{"compound": "hydroxylated α-cristobalite SiO₂(101) (single silanols, 4.9 OH/nm²)", "system": "N atom (in C4H13MoN2; bonded to 2 C and Mo; N-C 1.46 Å, N-Mo 1.90 Å) of the adsorbed product of the step O-Mo(NMe2)3* → O-MoH(NMe2)2* + MeN=CH2 (earlier: Mo(NMe2)4 binds at O-H and loses NMe2 as HNMe2), areal coverage of 0.61 per square nanometer", "method": "r2SCAN ΔSCF on r2SCAN+rVV10 geometries", "remark": "not checked against measurements; not fully relaxed in its magnetic state; the product may have lower forms", "core-level N 1s binding-energy shift (relative to N bonded to 2 C and Mo in gaseous Mo(NMe2)4) [eV]": 1.05, "initial-state part of the N 1s shift (relative to N bonded to 2 C and Mo in gaseous Mo(NMe2)4) [eV]": 1.66, "final-state (screening) part of the N 1s shift (relative to N bonded to 2 C and Mo in gaseous Mo(NMe2)4) [eV]": -0.61}
{"compound": "NH₂/NH-terminated β-Si₃N₄(0001) with 6.0 NH₂ nm⁻² and 6.0 NH nm⁻²", "system": "N atom (in BClH2N; bonded to 2 H and B; donating an H bond to N) of the adsorbed product of the step N-BCl2* + NH3 → N-BCl(NH2)* + HCl (earlier: BCl3 binds at N-H and loses Cl as HCl), areal coverage of 0.67 per square nanometer", "method": "r2SCAN ΔSCF on r2SCAN+rVV10 geometries", "remark": "not checked against measurements; the product may have lower forms", "core-level N 1s binding-energy shift (relative to N bonded to 3 H in gaseous NH3) [eV]": -2.98, "initial-state part of the N 1s shift (relative to N bonded to 3 H in gaseous NH3) [eV]": -0.77, "final-state (screening) part of the N 1s shift (relative to N bonded to 3 H in gaseous NH3) [eV]": -2.21}